Calculated properties

transition-state theory on ωB97M-V//r²SCAN+rVV10 predicts that H2O adsorbed on a full inhibitor layer of pivalic acid (bound by tBuCOOH + OH* → C5H9O2* + H2O; 3.3 per nm²) on amorphous HfO2 with 6.7 OH per nm² (1.19 nm² cell) (remark: r2SCAN+rVV10 missed its lab check on layers' densities and losses; includes a rearrangement of the surface; one patch of a glass that a learned potential made) has an Arrhenius desorption activation energy of the intact molecule at 250 °C of 0.84 eV, a log10 of the rate constant for non-dissociative desorption in s⁻¹ at 150 °C of 6.7, a log10 of the rate constant for non-dissociative desorption in s⁻¹ at 250 °C of 8.6, a log10 of the rate constant for non-dissociative desorption in s⁻¹ at 350 °C of 9.9 and a log10 of the rate constant for non-dissociative desorption in s⁻¹ at 450 °C of 10.8.